HSE06 on r2SCAN geometries run on amorphous mixed oxide of indium, gallium and zinc in the atomic proportions 2:3:1, Ga atom (neighbours O at 1.95, 1.97, 1.97, 1.98, 2.02 and 2.07 Å; nearest metal Ga at 2.84 Å; 3.64 Å from the defect) at an O vacancy (charge +2; the missing O was bonded to 1 In and 2 Ga; nearest metals In at 2.1 Å, Ga at 2.3 Å, Ga at 2.5 Å, Ga at 2.6 Å and Ga at 3.5 Å) (remark: such values missed their lab check; a learned potential made the glass; the sign means little, as η is near 1) finished: quadrupole coupling C_Q of ⁷¹Ga = -6.3 MHz, field-gradient asymmetry η = 0.91
r2SCAN-D4//ωB97X-D3(BJ) run on unimolecular gas-phase decomposition of GaCl(NH2)2 to GaCl(NH2) + NH2 (remark: not checked against measurements) finished: bond dissociation energy at 0 K = 3.53 eV
optB88-vdW//rev-vdW-DF2 run on dissociation of adsorbed MoO2Cl into adsorbed MoOCl and O on O-precovered Mo(110) (8.0 O atoms per nm²), lateral cell area: 1.12 nm² (remark: this method puts whole depositions too far uphill; the layer rearranges into a higher form than its reference, and a lower one may exist) finished: reaction energy (each species adsorbed separately) = -0.02 eV
transition-state theory on CCSD(T)//PBE0-D3(BJ) run on gas-phase reaction Li(OEt) → Li(OH) + C2H4 (remark: not checked against measurements) finished: log10 of the high-pressure rate constant in s⁻¹ (200 °C) = -13.6, log10 of the high-pressure rate constant in s⁻¹ (300 °C) = -8.9, log10 of the high-pressure rate constant in s⁻¹ (400 °C) = -5.5
PBEsol on HSE06 geometries run on zinc-blende InP [F-43m], O on P's site, charge 0, spin 1/2, about Td symmetry, nucleus: In with 1 O at 2.31 Å and 3 P at 2.58 to 2.59 Å, 2.31 Å from the atom with the most spin, mean of 4 alike (remark: the isotropic part lacks core polarization) finished: isotropic ¹¹⁵In hyperfine coupling a = 684 MHz, axial ¹¹⁵In hyperfine coupling b (A∥ = a + 2b) = 21.9 MHz
r2SCAN run on cubic In2O3, point defect Bi_In, charge-state-specific ground-state geometry (remark: not checked against measurements) finished: relaxation volume (charge +1, Fermi level at the valence band top) = 6.8 Å³, relaxation volume (charge +1, Fermi level at the conduction band bottom) = 12.2 Å³
HISS run on CuAu-I ordered InGaAs2 [P-4m2], Ir on Ga's site, net spin 1 μB at charge +1 and 2 μB at charge 0 (remark: the spin is unsure; such values missed their lab check) finished: emission width at 0 K (electron capture at charge +1) = 0.12 eV, emission width at 0 K (hole capture at charge 0) = 0.12 eV
r2SCAN + SOC + Boltzmann transport run on CoW2B2 [Immm, #71] (remark: the same calculation in r2SCAN missed its lab check) finished: phonon-limited resistivity at 295 K (along a) = 20.5 μΩ cm, phonon-limited resistivity at 295 K (along b) = 15.7 μΩ cm, phonon-limited resistivity at 295 K (along c) = 27.7 μΩ cm, phonon-limited resistivity at 295 K (averaged over directions) = 20.2 μΩ cm
transition-state theory on RPBE//r2SCAN+rVV10 run on clean silicon (001) surface with a 2×1 reconstruction, reaction SnH4(g) → SnH3* + H* (dissociative adsorption; SnH3 goes to the Ge atom and H to the Si atom) at the two atoms of one dimer (bare Si and bare Ge), lateral cell area of 2.36 nm² (remark: r2SCAN+rVV10 missed its lab check on barriers; a barrierless path may exist) finished: log10 of the rate of crossing the barrier in s⁻¹ (from the gas at 1 Torr, per free site, 800 °C) = 2.5, log10 of the rate of crossing the barrier in s⁻¹ (from the gas at 1 Torr, per free site, 1000 °C) = 2.6, log10 of the rate constant of crossing the barrier in s⁻¹ (from the adsorbed state, 400 °C) = 11.4
rev-vdW-DF2 run on COH adsorbed on Si-terminated Mo3Si(110) (remark: this method missed its lab check) finished: formation energy (against CH4(g), H2O(g) and H2(g)) = 2.03 eV
r2SCAN + one-dimensional multiphonon theory with HSE06 coupling run on β-Si3N4 [P63/m], Pd on Si's site, net spin 1 μB at charge -3 and 0 μB at charge -4 (remark: an unsure charge correction; the repulsion is overstated; such values missed their lab check badly, and real capture can be far faster) finished: direct multiphonon capture cross-section at 300 K (electron capture at charge -3) = 3.6e-22 cm²
detailed balance with unit sticking on optB88-vdW//rev-vdW-DF2 run on MeCpH adsorbed on Al/Sc-terminated Al3Sc(111), MeCpH: 1-methylcyclopentadiene (remark: the same calculation in rev-vdW-DF2 missed its lab check on binding energies) finished: log10 of the desorption rate constant in s⁻¹ (200 °C) = 5.2, log10 of the desorption rate constant in s⁻¹ (300 °C) = 7.4, log10 of the desorption rate constant in s⁻¹ (400 °C) = 8.9
rev-vdW-DF2 run on substitutional Ga atom in the topmost atomic layer of the stepped Ru(10-15) surface finished: height of Ga above the clean surface's top atoms = 0.12 Å, displacement of Ga from the lattice site = 0.12 Å, distance from Ga to the nearest Ru = 2.67 Å, Bader charge of Ga = 0.22 e, largest displacement of a host atom = 0.07 Å
RPBE//rev-vdW-DF2 run on reaction CH2CHCHC* → CHCHCHC* + H* on Si-terminated ZrSi2(021) (axes c < a < b) (remark: not checked against measurements) finished: reaction energy (each species adsorbed separately) = 0.20 eV
r2SCAN + SOC + Boltzmann transport with a constant mean free path run on Hg3Ca [P6_3/mmc, #194], at the r2SCAN equilibrium geometry (remark: the same calculation in r2SCAN missed its lab check; a component's sign depends on the scattering that is assumed) finished: ordinary weak-field Hall coefficient at 295 K (negative if electron-like) (field along a) = -3.67 ×10⁻¹⁰ m³/C, ordinary weak-field Hall coefficient at 295 K (negative if electron-like) (field along c) = 0.768 ×10⁻¹⁰ m³/C, ordinary weak-field Hall coefficient at 295 K (negative if electron-like) (averaged over directions) = -2.19 ×10⁻¹⁰ m³/C
PBEsol run on Ti-alloyed polar Pca2₁ ZrO2 with Ti on 6.25% of cation sites, film orientation (111), biaxial strain +2%, one Zr30Ti2O64 SQS, switching path: uniform, via tetragonal (remark: not checked against measurements) finished: switching barrier = 32.0 meV per formula unit, energy of the reversed state relative to the start, with the dopants left in place = 7.5 meV per formula unit, spontaneous polarization (half the charge switched along c) = 46.2 μC/cm²